First-principles data

Calculations on the (V_O–V_O) defect complex in cuprite cuprous oxide (charge 0, atom: Cu with 1 O at 1.96 Å and 3 Cu at 2.45 to 2.46 Å, 1.5 Å from the defect) with r²SCAN (remark: the vacancy's electrons may be shared out unevenly) yield a ground-state Bader charge of Cu of 0.24 e and a Δq_Bader(Cu) relative to the pristine bulk of -0.31 e.
Calculations on the reaction butanal → C4H8O* (in which the surface's O-Si bond parts) on amorphous SiO2 with 4.1 OH per nm² (1.45 nm² cell) with r2SCAN+rVV10 (remark: not checked against measurements; one patch of a glass that a learned potential made; the slab has a lower form) yield a reaction energy before product desorption, relative to the separated reactants of -1.54 eV.
Calculations on the gas-phase reaction CI3 → CI2 + I with CCSD(T)//PBE0-D3(BJ) yield a bond-breaking enthalpy at 298 K of 179.0 kJ/mol.
With HSE06-D3(BJ)//r2SCAN+rVV10, we obtain for the reaction Zn* + 2 F* + CO(g) → Zn vacancy + ZnF2(CO)(g) at a top Zn atom (originally bonded to 5 F) on ZnF₂ (110) (lateral cell area of 1.65 nm²) (remark: not checked against measurements) an overall reaction energy per atom removed of 3.35 eV.
With optB88-vdW//rev-vdW-DF2, we obtain for P2 adsorbed on RhSi(011) (MnP type, b < a < c setting) with Si termination (remark: the same calculation in rev-vdW-DF2 missed its lab check) a reaction energy of formation from gaseous PH₃ and gaseous H₂ of -1.52 eV.
Calculations on the etch step NF3(g) → F (on 1 Mg) + NF2 (on 3 Mg and 1 O) (NF3 breaking its N-F bond) on bare (100) surface of MgO (periodic slab with a lateral area of 1.41 nm²) with rev-vdW-DF2//r2SCAN+rVV10 (remark: not checked against measurements) yield an energy of adsorption before reaction (negative = favourable) of -0.23 eV and a reaction energy from separated reactants to product of -0.73 eV.
With RPBE on rescaled r2SCAN geometries, we obtain for a free-standing (110) slab, 0.63 nm thick, of RhAl (rhodium aluminide) (Pm3̄m, #221) (3 atomic layers thick, top surface covered by an ordered nitrogen overlayer at 8 atoms nm⁻²) (remark: not checked against measurements) an adsorption energy per N atom relative to ½ N₂ (negative = bound, no ZPE) of 1.01 eV.
With LDA on r2SCAN+rVV10 geometries, we obtain for Gd-for-Hf substitution at the (100)-plane 180° ferroelectric domain wall in o-phase (Pca2_1) Hf₀.₅Zr₀.₅O₂ (wall propagation with O ions staying in their original cation tetrahedra, tetragonal pattern conserved, in-register polar layers, layer-by-layer cation alternation along the c axis, defect in charge state -1 at (0, 0, 0) of the nonpolar parent phase's cell, 1 defect per 51 Å² of domain wall) (remark: not checked against measurements; the fixed cell favours places midway through a step; depends on the cell's width; uncorrected for its images' field, which can attract the wall) a migration barrier for the domain-wall step through the defect, easier direction of 0.054 eV, a harder-direction activation barrier for a domain-wall step across the defect of 0.054 eV, an overall migration barrier of the domain wall past the defect in the easier direction of 0.356 eV and an E_a for domain-wall motion past the defect (overall, hard direction) of 0.374 eV.
With ωB97M-V//ωB97X-D3(BJ), we obtain for gaseous Al(NEt2)2 (name: bis(diethylamido)aluminium) a cation relaxation energy (E_relaxed − E_neutral geometry) of -1.34 eV and a ΔE_relax (anion, neutral geometry → anion geometry) of -0.52 eV.
With rev-vdW-DF2, we obtain for the surface reaction Pt(CH₃)(ads) + H(ads) → Pt(ads) + CH₄(ads) on Pt(111) (remark: this method puts whole depositions too far uphill) a surface reaction energy ΔE, each adsorbate in its own cell of 0.35 eV.
Calculations on the ligand-exchange equilibrium [Sn(H₂O)₅]²⁺ + C₆H₅N₃ ⇌ [Sn(C₆H₅N₃)(H₂O)₃]²⁺ + 2 H₂O in water (ligand, in any protonation state: benzotriazole) with LC-ωPBE-D3(BJ)/SMD//B3LYP-D4 with no outer waters (remark: the same calculation in ωB97M-V/SMD missed its lab check; the method's mean absolute error on like measurements is 8.8 log units) yield a base-10 logarithm of the binding constant K at 25 °C of 1.4.
Calculations on C2H4 adsorbed on W(110) with rev-vdW-DF2 yield a change in zero-point energy upon adsorption of -0.04 eV, a Bader charge on the adsorbate (net) of -0.82 e, a change in work function due to adsorption of one adsorbate per 1.14 nm² of -0.45 eV and a highest adsorbate normal-mode frequency (harmonic approximation) of 2984 1/cm.
Calculations on the unimolecular decomposition of isolated AsS⁺ to As and S⁺ with ωB97M-V//ωB97X-D3(BJ) (remark: not checked against measurements) yield a ΔE_diss(0 K) of 6.51 eV.
With transition-state theory with Eckart tunneling on r2SCAN-D4//ωB97X-D3(BJ), we obtain for the gas-phase oxidative addition Ru(Me-amd)2(CO) + NH3 → RuH(Me-amd)2(NH2)(CO) (Me-amd: N,N'-dimethylacetamidinate) (remark: the same calculation in ωB97M-V missed its lab check on rates; may be far slower at low pressure) a log₁₀ of the second-order rate constant (cm³ molecule⁻¹ s⁻¹) in the infinite-pressure limit at 100 °C of -23.9, a log₁₀ of the second-order rate constant (cm³ molecule⁻¹ s⁻¹) in the infinite-pressure limit at 200 °C of -21.8, a log₁₀ of the second-order rate constant (cm³ molecule⁻¹ s⁻¹) in the infinite-pressure limit at 300 °C of -20.4 and a log₁₀ of the second-order rate constant (cm³ molecule⁻¹ s⁻¹) in the infinite-pressure limit at 400 °C of -19.3.
Calculations on the gas-phase dissociative ionization e⁻ + C5Me5H → C5Me5⁺ + H + 2 e⁻ (parent molecule: pentamethylcyclopentadiene) with B2GP-PLYP-D3(BJ)//ωB97X-D3(BJ) (remark: this method's mean absolute error is over its lab check's limit) yield a thermodynamic threshold (T = 0 K) of 9.99 eV.
Calculations on the gas-phase reaction W(O)H4 → W(O)H3 + H with CCSD(T)//PBE0-D3(BJ) (remark: not checked against measurements) yield a bond-breaking enthalpy at 298 K of 271.3 kJ/mol.
Calculations on dissociative electron capture by gaseous TeF₂ to give TeF⁻ and atomic fluorine with CCSD(T)//ωB97X-D3(BJ) (remark: not checked against measurements) yield a thermodynamic threshold (T = 0 K) of 1.57 eV.
With r2SCAN ΔSCF on HSE06 geometries, we obtain for an As atom (bonded to 1 Al at 2.41 Å and 2 Ga at 2.42 to 2.43 Å; 0.7 Å into the GaAs from the interface) in a stack of Al2O3 on As-terminated GaAs(001) (remark: atoms' shifts narrowly missed their lab check; one small model of the interface) an As 3d chemical shift from the average binding energy in the bulk-like region of the GaAs of -0.57 eV.
Calculations on the band of the Ge-H stretch of GeH2 bonded to two Si (the higher in wavenumber of 2 such; one mode per cell) at the reacting site before the step Cl* + H* → HCl(g) (with both atoms from the first of two neighbouring top atoms that aren't dimerised (SiH-Cl and GeH-H); each site atom also has an outer H) on otherwise H-terminated Si(001)-2×1 (lateral cell size 2.4 nm²) with rev-vdW-DF2 (remark: not checked against measurements) yield an IR intensity per cell with the field normal to the surface of 4.9 km/mol.
Calculations on tetragonal (P42/nmc) Hf0.5Zr0.5O2 with uncompensated vacancies on 3.12% of the O sites (stress-free, one quasi-random Hf16Zr16O62 cell) with r2SCAN+rVV10 (remark: this method missed its lab check) yield an average clamped static dielectric constant of 59.6, a smallest principal component of the clamped static dielectric tensor of 18.0, an intermediate principal clamped static permittivity ε^S of 79.8 and a largest principal static ε_r at constant strain of 81.1.
Calculations on Ge-alloyed polar Pca2₁ ZrO₂ with Ge on 6.25% of cation sites ((111) thin film, in-plane biaxial strain -2%, one Zr₃₀Ge₂O₆₄ quasirandom supercell, homogeneous ferroelectric switching with the path passing through the tetragonal polymorph) with HSE06 on r2SCAN+rVV10 geometries (remark: not checked against measurements; the path passes a structure below both polar states) yield a ferroelectric switching barrier of 0.9 meV per formula unit.
Calculations on B substituting for one Si atom in the top layer of the Co/Si-terminated CoSi₂(110) surface with rev-vdW-DF2 (remark: this method missed its lab check on pure metals) yield an energy change on replacing one silicon atom with boron drawn from gaseous BH₃ less 3/2 H₂, the removed atom going to solid silicon of 0.12 eV and a solute segregation energy (zero at the corresponding site 3.8 Å deep, negative where this site is more stable) of -0.21 eV.
Calculations on the etch step (*Ge)2(*SiH)GeH + CF3(g) → (*Ge)2(*SiH)Ge• + CHF3(g) (CF3• taking H) on Si₀.₅Ge₀.₅(100)-(2×1), with one H on each dimer atom (lateral cell area of 1.22 nm²) with HSE06-D3(BJ)//r2SCAN+rVV10 (remark: this method missed its lab check on barriers; no saddle was found; one random arrangement of the alloy; semilocal DFT tends to lower or remove radicals' barriers; the barrier from the intact adsorbed state is unknown) yield an overall energy barrier, desorption included (largest energy rise from any state to any later state) of 0.17 eV.
Calculations on a 5-layer stack of WSe2 in AbA BcB CbC BcB CbC stacking (stacking listed bottom to top, anions in uppercase) with rev-vdW-DF2 with spin-orbit coupling (remark: not checked against measurements) yield an absolute Γ-point VBM position (referenced to the vacuum above) of -5.040 eV, a fraction of the VBM state localized on layer 1 from the bottom of 4 %, a fraction of the VBM state localized on layer 2 from the bottom of 24 %, a fraction of the VBM state localized on layer 3 from the bottom of 38 %, a fraction of the VBM state localized on layer 4 from the bottom of 27 % and a fraction of the VBM state localized on layer 5 from the bottom of 6 %.